Calculations on a Pd13Te3 (100)/AlP (100) junction with r2SCAN+rVV10 yield a shortest interatomic distance across the interface of 2.28 Å and an interfacial dipole energy of 0.01 eV.
Calculations on a WO3 (001)/SrBi2Ta2O9 (100) junction with r2SCAN+rVV10 yield a shortest interatomic distance across the interface of 1.95 Å.